DFT results

monoclinic Mg-Au-Cu-Al compound Mg<sub>4</sub>AuCu<sub>2</sub>Al (space group C2/m) by SOGGA => density of states within about 0.4 eV of the Fermi level 0.296 states/eV per atom
tetragonal Zr-Cu compound Zr<sub>8</sub>Cu (space group I4/mmm) by DFT (LDA) => density of states within about 0.2 eV of the Fermi level 1.336 states/eV per atom
hexagonal Zr-V-Pt compound Zr<sub>2</sub>V<sub>3</sub>Pt (space group P6<sub>3</sub>/mmc), neutral vanadium on the zirconium site, 36 atoms per supercell by DFT-r2SCAN => mean outward shift of the defect site's first shell of neighbours -0.038 Å, largest shift of a host atom 0.057 Å
hexagonal magnesium nickel germanide (MgNi<sub>6</sub>Ge<sub>6</sub>) (space group P6/mmm), (10-11) slab, 11.4 Å thick film by DFT (LDA) => work function 3.93 eV